formula	symmetry	case	functional	remark	nearest-neighbour Si–P distance, charge state 0 [Å]	silicon displacement from the lattice site in the 0 charge state [Å]
cubic ordered Ga0.75Al0.25P	P-43m, no. 215	substitutional Si on the Ga site, chemically ordered alloy	DD-RSH-CAM	this charge state isn't settled	2.27	0.04